Simulation summary

Calculations on the etch step (*O)2Si(OH)2 + H2O(g) + H2O(g) → (*O)Si(OH)3 + *OH + H2O(g) (H2O breaking the Si-O back bond, with a second H2O as the proton's relay; once the site has reacted with 1 H2O) on α-quartz SiO2(10-10) surface with 7.6 vicinal Si-OH groups per nm² (1.31 nm² cell) with transition-state theory on rev-vdW-DF2//r2SCAN+rVV10 (remark: r2SCAN+rVV10 missed its lab check on barriers; a higher saddle may lie on the way) yield a log base 10 of the per-second reaction rate constant of the adsorbed species at 25 °C of -14.5, a log base 10 of the per-second reaction rate constant of the adsorbed species at 250 °C of -3.6 and a log base 10 of the per-second reaction rate constant of the adsorbed species at 600 °C of 2.1.